Calculated properties

At the r²SCAN level, Al3 Hf1 (I4/mmm) (tetragonal D0_22-ordered, space group I4/mmm (No. 139)) (remark: not checked against measurements) shows an area-normalized bulk ballistic conductance G_bal/A along [100] at 300 K of 0.521 ×10¹⁵ S/m².
At the transition-state theory on r2SCAN+rVV10 level, the reaction O-Si(OEt)3* + N2H4 → O-Si(OEt)2(NHNH2)* + EtOH (co-reactant's ligand exchange; following O-H* + Si(OEt)4 → O-Si(OEt)3* + EtOH; the grafted Si is bonded to one O of the surface) on low-cristobalite SiO2(101) carrying 4.9 single (Q³) SiOH groups per 100 Å² (calculated in a cell of 1.63 square nanometers) (remark: this method missed its lab check on barriers; a higher saddle may lie on the way; the products lie above the transition state) shows a log10 of the first-order rate constant in s⁻¹ for barrier crossing from the adsorbed state at 400 °C of 2.1.
At the r2SCAN+rVV10 level, one triplet O2 molecule in As2Se3 with an amorphous structure (at one supercell's bottleneck, with a closest O–Se contact of 2.81 Å and its centre 1.79 Å from the nearest atom of the empty host) (remark: not checked against measurements; a learned potential made the glass; the search can miss sites where the gas takes an electron or reacts; a lower path may be missing; the top is approximate, as no saddle converged) shows an energy barrier for permeation from the gas phase to the highest saddle point on the most favourable path through the glass of 0.70 eV, a bottleneck energy of the easiest diffusion path through the glass, relative to the most stable site of 0.86 eV and a ΔZPE (permeation barrier) of 0.03 eV.
According to B2GP-PLYP-D3(BJ)//ωB97X-D3(BJ), the gas-phase dissociative ionization e⁻ + Mo(CO)4(py) → Mo(CO)3(py) + CO⁺ + 2 e⁻ (py: pyridine) (remark: not checked against measurements) has a minimum energy thermochemically required for the reaction at 0 K of 15.63 eV.
According to ωB97M-V//r2SCAN+rVV10, the reaction Ga* + 3 F* + H2O(g) → Ga vacancy + GaF2(OH)(g) + HF(g) at a top Ga atom (originally bonded to 5 F) on GaF3(01-12) at its fivefold site (2.01 nm² cell) (remark: r2SCAN+rVV10 missed its lab check on which materials etch) has an overall reaction energy per atom removed of 4.71 eV.
According to rev-vdW-DF2, Cu(P(CH3)3) adsorbed on Al/Cu-terminated θ-CuAl2(101) (remark: this method missed its lab check) has a formation energy ΔEf with respect to solid copper and gaseous CH4, PH3 and H2 of -0.16 eV.
At the r2SCAN+rVV10 level, the etch step *Al + *OH + HCl(g) → *Al-Cl + H2O(g) (HCl turning OH into H2O) on AlN(0001) with 0.75 ML OH and 0.25 ML H2O on the top-layer Al sites (computational cell spanning 1.00 nm² in the surface plane) (remark: not checked against measurements; a higher saddle may lie on the way; includes a rearrangement after desorption; other bonds change too; the polar slab has an unscreened field; the saddle covers only a later part of the step; the saddle may be that of another motion; the surface is metastable, as it has a lower form) shows an overall energy barrier (largest increase from any state to a subsequent one, including desorption) of 0.59 eV.
According to ωB97M-V with measured sublimation enthalpies and rev-vdW-DF2's formation energy of the solid, the reaction MoH2Cp2(g) + Si2H6(g) → MoSi2(s) + 2 CpH(g) + 3 H2(g) (remark: this method missed its lab check) has a ΔH_298K for the reaction of -2.29 eV.
At the DD-RSH-CAM level, the Sb_Zn defect in Mg1 Se2 Zn1 (P-4m2) (atomically ordered alloy) shows a zero-phonon line (ZPL) for hole capture at q = 0 of 2.45 eV, an E_rel (h⁺ capture at q = 0) of 0.80 eV, an average phonon energy ⟨ħω⟩ for hole trapping at a defect of charge 0 of 18 meV, a lower bound on the Huang–Rhys factor S for hole capture in charge state 0 of 45.1, a classical hole capture barrier from the configuration coordinate diagram (initial charge 0) of 0.86 eV and a peak photon energy emitted if hole capture by the 0 charge state is radiative of 1.65 eV.
At the r²SCAN level, a Si dangling bond (backed by two Si and one Ge) with added H near the interface of nitrided SiO2 on Si0.75Ge0.25(110) strained to Si (0.7 Å deep in Si0.75Ge0.25, measured from interface 1) (remark: one site in one model; shallow levels aren't counted; a lower structure may be missing) shows a charge state stable throughout the band gap of Si0.75Ge0.25 of 0.00 e.
According to r²SCAN, an O atom (bonded to 3 In and 1 Zn; 2.77 Å from the defect) at an O vacancy with one H 3.1 Å away (charge -1; as H on metal; the missing O was bonded to 4 In; the metals nearest to the vacant site are In at 1.7 Å, In at 1.9 Å, In at 2.2 Å, In at 3.1 Å and In at 3.7 Å) in amorphous In-Ga-Zn-O (In:Ga:Zn = 10:1:1) (remark: not checked against measurements; a learned potential made the glass; it may ionize in a larger cell; metals trap two of the electrons, and in HSE06 such forms are almost never as stable as charge +1; without the cell's charged background, about 0.2 eV higher per unit of positive charge; with the core hole its sign may differ) has an initial-state oxygen 1s core-electron binding energy minus its mean value in the film without defects of 0.39 eV and an O 1s binding energy shift in the initial-state approximation, relative to the same atom without the defect of -0.10 eV.
According to r²SCAN, diffusion of the B interstitial or interstitialcy along the Σ3 (111)[1-10] symmetric tilt grain boundary in diamond-cubic Si (Q = +1) (remark: not checked against measurements; no finite-size charge correction; not relaxed in its magnetic state) has an activation energy for migration along [1-10] of 0.78 eV, an activation energy for migration along [11-2] of 0.78 eV and an excess migration barrier over bulk for the easiest direction of 0.04 eV.